DFT results

crystal, symmetry, system, theory, remark, ionization potential [eV], measured
Cd3SSe2, "I-4m2, #119", "(100) facet, 4.3 Å slab", r²SCAN, -, 5.98, -
beta-Ga2O3, C2/m, "(001) surface, 22.6 Å film", PBEsol, -, 6.82, -
vacancy-ordered double perovskite rubidium hexabromostannate(IV), -, "(111) facet, 18.4 Å slab", r²SCAN, -, 6.62, -
boron nitride, -, 2D sheet, revPBE+D3(BJ), -, 5.72, -
θ-aluminium oxide, -, "(100) facet, 22.9 Å slab", PBE, -, 6.76, -
WSSe, -, "neutral S vacancy in a sheet, 36-atom cell", rSCAN, doubtful, 5.94, -
ZrHf3Se8, "C2/m, #12", "2D sheet, 1-layer-thick film", HSE06@PBE, -, 6.00, -
Sn2PbGe3Se6, -, sheet, HSE06, doubtful, 4.95, -
MgCd2Zn2Te5, R3m, "(11-20) surface, 8.9 Å film", PBEsol, -, 5.37, -
wurtzite gallium(III) antimonide, "P6_3mc, #186", "(11-20) facet, 12.9 Å slab", PBE, -, 4.47, GaSb (F-43m): ionisation energy = 4.91 eV
ScBaO2I, "Cmcm, #63", "(100) facet, 6.0 Å slab", PBEsol, -, 6.02, -
InGa2P3, Imm2, "(010) surface, 17.7 Å film", PBEsol, -, 5.25, -